First-principles data

- H interstitial near the amorphous ZrO$_{2}$/amorphous Al$_{2}$O$_{3}$ interface, host a-ZrO$_{2}$, depth from interface 2: 4.2 Å, bonded neighbors: 1 O at q = +1, 2 Zr at q = -2: HSE06 (remark: one site in one model; this method missed its lab check) (+1/-1) charge transition level above the VBM of amorphous ZrO$_{2}$ 3.58 eV, E$_{C}$ − E$_{t}$ (+1/-1, a-ZrO$_{2}$) 1.48 eV, (+1/-1) charge transition level above the VBM of amorphous Al$_{2}$O$_{3}$ 3.20 eV, E$_{C}$ − E$_{t}$ (+1/-1, a-Al$_{2}$O$_{3}$) 2.24 eV
- amorphous InGaO_x (In/Ga = 1/2), O atom (bonded to 1 In and 2 Ga at 1.80 to 2.15 Å), pristine, quenched model 6: LAK on r²SCAN geometries (remark: such values missed their lab check; a learned potential made the glass) electric quadrupole coupling constant C_Q of the O-17 nucleus 5.12 MHz
- amorphous SnO2, reaction Sn-O + H2 → Sn-H + H-O of one molecule with one Sn-O bond, at one 2.03 Å bond picked as typical, with the attacked Sn bonded to 6 O, and the leaving O to 3 Sn at angles of 107° and 127° to the bond: r²SCAN on r²SCAN+rVV10 geometries (remark: not checked against measurements; a learned potential made the glass; the search is unsure in glasses with a metal) relative energy ΔE of the reactant complex (free gas + empty glass = 0) 0.48 eV
- In-Ga-Zn oxide (amorphous, 2:1:2 metal atomic ratio), O atom (bonded to 1 In and 2 Ga; 3.11 Å from the defect) at an O vacancy (charge +2; the missing O was bonded to 3 In and 1 Zn; nearest metals Zn at 2.0 Å, In at 2.2 Å, In at 2.6 Å, Zn at 2.8 Å and In at 3.2 Å): HSE06 on r²SCAN geometries (remark: such values missed their lab check; a learned potential made the glass) electric quadrupole coupling constant C_Q of the O-17 nucleus 4.91 MHz
- 3C-SiC (F-43m) with Tl on 3.12% of the C sites (1.5×10²¹ cm⁻³), periodic array of neutral dopants, at the undoped r2SCAN lattice, no spin-orbit coupling: LAK on r²SCAN geometries (remark: not checked against measurements) supercell magnetic moment per dopant atom 1.05 Bohr magnetons, site-projected magnetic moment of Tl 0.25 Bohr magnetons, local magnetic moment on the neighbors of Tl 0.18 Bohr magnetons
- monoclinic ZrO$_{2}$ [P2$_{1}$/c], Sr$_{\mathrm{Zr}}$, charge state -1, total spin 1/2, approximate point group C1: PBEsol on HSE06 geometries (remark: this charge is never the stable one) integrated spin density summed over all O sites 1.00 electrons, integrated spin density summed over all Sr sites 0.02 electrons, integrated spin density summed over all Zr sites -0.02 electrons
- (10$\bar{1}$0)-oriented GaN with one Ga–NH$_{2}$ bond per surface Ga and one N–H bond per surface N, etch step *Ga + *NH + HF(g) + NH3(g) → *Ga-F + *NH-H + NH3(g) (HF splitting its H-F bond over Ga and NH, with NH3 as the proton's relay), computational cell spanning 0.99 nm² in the surface plane: RPBE//r²SCAN+rVV10 (remark: not checked against measurements; a barrierless path may exist; a higher saddle may lie on the way; other bonds change too; the saddle covers only a later part of the step; the saddle covers only part of the step) E$_{a}$,rev (from an intermediate) 0.73 eV
- OH on Se's site in free-standing monolayer GeSe (puckered): dielectric-dependent range-separated hybrid r²SCAN equilibrium charge state at midgap -1 e, upper limit of the stable charge-state range 1 e, most negative stable charge state -1 e
- amorphous In$_{2}$O$_{3}$, O atom (bonded to 4 In at 2.06 to 2.35 Å), pristine, quenched model 6: r²SCAN with semicore states (remark: such values missed their lab check; a learned potential made the glass) electric quadrupole coupling constant C_Q of the O-17 nucleus 2.20 MHz
- antimony-doped silicon cluster model Si(OH)$_{3}$–SbH$_{2}$ undergoing Si–Sb bond cleavage by HF$_{2}$⁻ (aq), 3 additional explicit water molecules, 1 M etchant, associative mechanism: r²SCAN-D4/SMD//B3LYP-D4 (remark: this method missed its lab check) complexation free energy at 25 °C (reactant complex minus separated reactants) 2.7 kJ mol⁻¹, G$_{rel}$ of the 1st TS (forming Si–F bond, 25 °C, zero at separated reactants) 49.2 kJ mol⁻¹, Gibbs energy change from the separated reactants to the first intermediate (adduct) at 25 °C 26.8 kJ mol⁻¹, free energy of intermediate 2, with the bond cleaved and a new group on the centre, relative to the isolated reactants at 25 °C -19.4 kJ mol⁻¹, free energy of the third activated complex (H transfer) relative to the sum of the individual reactant free energies at 25 °C -12.4 kJ mol⁻¹, Gibbs energy ΔG of the post-reactive complex relative to the reactants at infinite separation (25 °C) -89.3 kJ mol⁻¹
- Pt_Ti defect 3.8 Å beneath the Si/Ti-terminated (0001) surface of Ti$_{5}$Si$_{3}$: rev-vdW-DF2 (remark: this method missed its lab check on pure metals) Pt_Ti defect formation energy with chemical potentials from solid Pt and solid Ti 0.09 eV
- otherwise H-covered 4H-SiC(0001), reaction SiF4(g) → SiF3* + F* (dissociative adsorption) at two neighbouring top atoms (bare Si and bare Si), 0.98 nm² cell: r²SCAN+rVV10 (remark: its electronic state is in doubt) change in the product's energy relative to the separated reactants on including ZPE 0.04 eV
- amorphous ZrSiO4, one H2 molecule, at one cell's lowest site, centred 2.79 Å from the nearest atom of the undisturbed glass, closest contact H to O 2.47 Å: r²SCAN on r²SCAN+rVV10 geometries (remark: not checked against measurements; a learned potential made the glass) solution energy (relative to the free gas, negative if bound) -0.02 eV
- perovskite SrTiO3 with 2 Na for Sr and 2 Nb for Ti in 8 formula units, one quasi-random cell, stress-free, space group P1: PBEsol (remark: not checked against measurements; functionals give different space groups) min. optical phonon freq. at Γ (40 atoms/cell, no NAC) 32 1/cm, highest optical phonon frequency at q = 0 (40-atom cell, no non-analytical correction) 860 1/cm
- InGaZnO4 [P2/m], W on Ga's site, Ga and Zn ordered in rows, charge +2, spin 1/2, about Cs symmetry, nucleus: O with 1 W at 1.86 Å and 2 Zn at 2.06 Å, 1.86 Å from the atom with the most spin: r²SCAN on HSE06 geometries (remark: sensitive to the k-mesh) eQV_zz/h at the ¹⁷O nucleus 4.54 MHz, atomic spin population (Voronoi partitioning) 0.072 electrons
- InP (110) surface, bare before adsorption, with 5.4 × 10¹⁴ I atoms/cm² adsorbed, removal of one surface atom as PI3(g), simulation cell with a 1.47 nm² cross-section parallel to the surface: rev-vdW-DF2//r²SCAN+rVV10 (remark: not checked against measurements; a rebuilt layer, which a real surface needn't reach; an upper bound) lowest removal energy found among the sites, with any ligands supplied by the surface 3.42 eV
- α-cristobalite SiO$_{2}$(101) surface with 4.9 single silanol groups per nm², band of the Sn-O stretch of OH bonded to Sn (the higher in wavenumber of 2 such; one mode per cell) at the reacting site before the step Sn-O-H* + HfCl4 → Sn-O-HfCl3* + HCl (earlier: SnCl4 binds at O-H and loses Cl as HCl, then H2O replaces the grafted group's Cl with OH, releasing HCl (three times)), cell covering 1.6 square nanometres: PBEsol bond length averaged over the stretching bonds 1.965 Å
- clean CoSi$_{2}$(111) with the surface stacking sequence Si/Co/Si, Cl atom (bonded to Mo) of intact adsorbed MoOCl4, θ = 0.91 nm⁻²: r²SCAN ΔSCF on r²SCAN+rVV10 geometries (remark: not checked against measurements; partly dissociated, with a bond stretched by over 18%; at best metastable, as a reacted form is lower; a charge-transfer final state, so the main line may lie higher) Cl 2p3/2 binding energy shift relative to Cl bonded to Mo in gas-phase MoOCl$_{4}$ (work function of the adsorbate-free surface added) -2.95 eV, Cl 2p3/2 BE shift due to final-state effects, referenced to Cl bound to Mo in MoOCl$_{4}$ vapor (WF of the adsorbate-free surface added to the BE) -2.06 eV
- polar orthorhombic (Pca21) HfO2 with Ho on 12.5% of the cation sites and compensating vacancies on 3.12% of the O sites, stress-free, one quasi-random Hf28Ho4O62 cell: r2SCAN (remark: not checked against measurements) average ion-clamped dielectric constant ε$_{∞}$ 4.58
- amorphous In-Zn oxide (In:Zn = 5:1), Zn atom (neighbours O at 1.85, 1.91 and 1.94 Å; nearest metal Zn at 3.28 Å; 2.68 Å from the defect) at an O vacancy (charge +2; the missing O was bonded to 3 In and 1 Zn; nearest metals In at 2.2 Å, In at 2.3 Å, Zn at 2.7 Å, In at 2.7 Å and In at 3.4 Å): HSE06 ΔSCF on r²SCAN geometries (remark: not checked against measurements; a learned potential made the glass; without the cell's charged background, about 0.2 eV higher per unit of positive charge) Zn 2p binding energy relative to the average for zinc in the defect-free film 0.56 eV
- MoP [P$\bar{6}$m2], vacancy-mediated Pd diffusion, substitutional on the Mo site, paired with a Mo vacancy, chemical potentials limited by the elemental phases or spontaneous vacancy formation, competing compounds neglected: r2SCAN (remark: this method missed its lab check; a structure wasn't relaxed in its final electronic state; an upper bound; diffusion in real samples may be far faster) activation energy for diffusion including vacancy formation in the molybdenum-rich limit 5.96 eV, activation energy for diffusion including vacancy formation in the phosphorus-rich limit 4.55 eV
- In2O3 (Ia-3) with S on 2.08% of the O sites (9.5×10²⁰ cm⁻³), periodic array of neutral dopants, at the undoped r2SCAN lattice, no spin-orbit coupling: HSE06 on r²SCAN geometries (remark: not checked against measurements) theoretical S p gap-level centroid, E − E$_{VBM}$ 0.52 eV, theoretical lowest energy of the S-derived p level in the gap, relative to the valence band maximum 0.51 eV, theoretical top of the in-gap S p band, measured from the valence band maximum 0.54 eV, electron filling of the sulfur p level in the bandgap 100 %, sulfur share of the sulfur p level in the band gap 29 %
- dissociation step *CHOH → *CH + *OH on the (100) facet of Rh: harmonic transition-state theory on optB88-vdW//rev-vdW-DF2 (remark: the same calculation in rev-vdW-DF2 missed its lab check on barriers) base-10 logarithm of the forward reaction rate constant in s⁻¹ at 200 °C 8.5, base-10 logarithm of the forward reaction rate constant in s⁻¹ at 300 °C 9.2, base-10 logarithm of the forward reaction rate constant in s⁻¹ at 400 °C 9.7, common logarithm of the rate constant of the back reaction in s⁻¹ per site, at 300 °C and unit coverages 1.1
- dissociation of adsorbed Al(C$_{2}$H$_{5}$)$_{3}$ into adsorbed Al(C$_{2}$H$_{5}$)$_{2}$ and C$_{2}$H$_{5}$ on the Al-terminated Al$_{3}$Ti(110) surface precovered with 17.1 aluminum atoms per nm², 1.4 nm² of surface per periodic cell: harmonic transition-state theory on optB88-vdW//rev-vdW-DF2 (remark: the same calculation in rev-vdW-DF2 missed its lab check on clean surfaces' barriers; the surface itself rearranges; may be too fast, as any rise to the separated fragments isn't counted) base-10 logarithm of the forward reaction rate constant in s⁻¹ at 200 °C 11.6, base-10 logarithm of the forward reaction rate constant in s⁻¹ at 300 °C 11.8, base-10 logarithm of the forward reaction rate constant in s⁻¹ at 400 °C 12.0, log10 of the reaction probability per incident gas molecule at 300 °C 0.0
- zinc-blende GaAs [F$\bar{4}$3m], As$_{\mathrm{Ga}}$–Cu$_{\mathrm{Ga}}$, most favourable atomic arrangement for each defect charge: HSE06 charge-state +1 relaxation volume, Fermi level pinned to the valence band edge -0.9 Å3, ΔV$_{rel}$ (q = +1, E$_{F}$ = E$_{C}$) 17.8 Å3, lowest (most negative or least positive) strain derivative of the formation energy among defect orientations, (001) biaxial tension, charge state +1, Fermi level at the valence band maximum -11 meV/%, (dE_f/dε_∥)_max over orientations, (001) biaxial strain, tension positive, q = +1, E$_{F}$ = E$_{VBM}$ 37 meV/%, minimum ∂E$_{form}$/∂ε over orientations, uniaxial tension along [110] with lateral relaxation, charge state +1, Fermi level at E$_{v}$ -16 meV/%, max. dE_f/dε over orientations (uniaxial stress ∥ [110], tensile ε > 0, q = +1, E$_{F}$ = E$_{VBM}$) 52 meV/%
- amorphous In-Ga-Zn oxide (In:Ga:Zn = 1:4:1), O atom (neighbours Ga at 1.91 Å (which has 5 O), Zn at 2.03 Å (5 O), Zn at 2.06 Å (4 O), In at 2.11 Å (6 O)), defect-free, quenched sample 7, 1 eV broadening, energy scale calibrated to ZnO's measured peak: r²SCAN with a full core hole (remark: not checked against measurements; a learned potential made the glass) peak photoabsorption cross section in the single-peaked O K-edge spectrum 1.27 Mb
- ZnTe [F$\bar{4}$3m], Bi$_{\mathrm{Zn}}$, most favourable atomic arrangement for each defect charge: HSE06 (remark: not checked against measurements) hydrostatic strain-induced shift in formation energy for charge state q = 0 at ΔV/V = -1.5% 124 meV, hydrostatic strain-induced shift in formation energy for charge state q = 0 at ΔV/V = +1.5% -122 meV, change in defect formation energy at -2% biaxial strain in the (001) plane, most favorable orientation, charge state 0 136 meV, change in defect formation energy at +2% biaxial strain in the (001) plane, most favorable orientation, charge state 0 -167 meV, ΔE$_{form}$ (-1% strain, uniaxial stress ∥ [110], q = 0, most stable orientation) 25 meV, ΔE$_{form}$ (+1% strain, uniaxial stress ∥ [110], q = 0, most stable orientation) -49 meV
- gas-phase dissociative ionization e⁻ + Al(EtCp)Me2 → Al(EtCp)Me + CH3⁺ + 2 e⁻: CCSD(T)//ωB97X-D3(BJ) (remark: not checked against measurements) thermochemical threshold E$_{th}$(0 K) 13.10 eV
- Ge-Si bond breaking by acid hydrolysis (H$_{3}$O⁺, aqueous) in the Ge(OH)$_{3}$-SiH$_{3}$ cluster model of SiGe, with 3 extra water molecules treated explicitly, 1 mol L⁻¹ etchant, via a dissociative pathway: r²SCAN-D4/SMD//B3LYP-D4 (remark: this method missed its lab check; no saddle was found, so a constrained structure stands in for it; probably too high, as the hydronium must stay beside the bond) relative Gibbs energy of TS2 (Ge-O formation and H transfer, 25 °C, separated reactants = 0) 172.1 kJ mol⁻¹
- the reaction Ti(C6H6)2(g) + 2 SiH4(g) → TiSi2(s) + C6H6(g) + 3 C2H4(g) + H2(g): r²SCAN+rVV10//rev-vdW-DF2 (remark: this method missed its lab check, putting depositions too far uphill) reaction energy (electronic) -1.23 eV, reaction free energy ΔG(T = 200 °C, p$_{i}$ = 1 bar for each gas) -2.38 eV, reaction free energy ΔG(T = 300 °C, p$_{i}$ = 1 bar for each gas) -2.68 eV, reaction free energy ΔG(T = 400 °C, p$_{i}$ = 1 bar for each gas) -2.98 eV
- clean TiN(100) slab, N atom (in C9H17HfN2; bonded to 2 C and Hf, and to Ti of the surface; one of 2 alike) of the adsorbed product of the step HfCp(NMe2)3 → Hf(C5H5)(NMe2)2* + NMe2*, θ = 0.86 nm⁻²: r²SCAN ΔSCF on r²SCAN+rVV10 geometries (remark: not checked against measurements; the program warned about the relaxation's electronic state; the product may have lower forms) initial-state part of the N 1s shift (relative to N bonded to 2 C and Hf in gaseous HfCp(NMe2)3, a mean over 3 such atoms, after adding the adsorbate-free surface's work function) 1.04 eV
- an O vacancy near the interface of SiO2 on the polar faces of 4H-SiC (model 3), 2.7 Å into the amorphous SiO2 from interface 1, the Si face, (0001), of 4H-SiC against SiO2, at a site bonded to 2 Si: HSE06 (remark: one site in one model; this method missed its lab check) thermodynamic transition level ε(+2/0) relative to the 4H-SiC valence band maximum 0.67 eV, ε(+2/0) relative to the conduction band minimum of 4H-SiC, measured downward 2.47 eV, (+2/0) charge transition level above the VBM of amorphous SiO$_{2}$ 3.27 eV, E$_{C}$ − E$_{t}$ (+2/0, a-SiO$_{2}$) 4.21 eV